Computed values

Formula  Space group  System  Functional  Substitution energy [eV]
Ba3SrMg8  P3m1  Ca_Ba (next to 3 Ba, 12 Mg and 1 Sr), 1/9 substitution  PET-MAD-S 1.6 (machine-learned potential)  0.1
Y2RuNi  P4/mmm  Ta_Y, 1/16 substitution  GGA-PBEsol  0.1